RaTe (Fm-3m), (110) face, 12.6-Å-thick slab by PBEsol → γ_surf 0.53 J/m2
MoNiP2Sr (I-4m2), (100) face, 7.8-Å-thick slab by PBEsol → γ_surf 1.47 J/m2
Hg3Se2Te (Cc), (010) face, 20.0-Å-thick slab by LDA (remark: doubtful: it includes the strain energy of another functional's geometry) → γ_surf 0.28 J/m2
HfN4NbTa2 (P3m1), (11-20) face, 7.5-Å-thick slab by PBEsol → γ_surf 2.83 J/m2
BaTeSe2 (C2/c), (001) surface, 14.4 Å film by HSE12 (remark: doubtful: it includes the strain energy of another functional's geometry) → γ_surf 0.14 J/m2
AuCuSr2 (P21/m), (100) face, 11.5-Å-thick slab by HSE06 (remark: doubtful: it includes the strain energy of another functional's geometry) → γ_surf 0.50 J/m2
Al2LaPt3 (Cmcm), (110) face, 6.3-Å-thick slab by rev-vdW-DF2 (remark: doubtful: it includes the strain energy of another functional's geometry) → γ_surf 1.71 J/m2
ThPt2B2C (I4/mmm), (100) surface, 7.6 Å film by r²SCAN+SOC (remark: doubtful: it includes the strain energy of another functional's geometry) → γ_surf 2.18 J/m2
MgPd3Cu2 (P-3m1), (10-10) surface, 11.1 Å film by HSE06 (remark: doubtful: it includes the strain energy of another functional's geometry) → γ_surf 1.53 J/m2
PtPd5 (C2/m), (010) surface, 8.2 Å film by r²SCAN → γ_surf 1.80 J/m2
Li2SrSe2 (P-3m1), (11-20) surface, 12.9 Å film by MACE-MPA-0 (machine-learned potential) → γ_surf 0.55 J/m2
La3ZnIn2 (P-3m1), (11-20) surface, 8.1 Å film by HSE06 (remark: doubtful: it includes the strain energy of another functional's geometry) → γ_surf 0.85 J/m2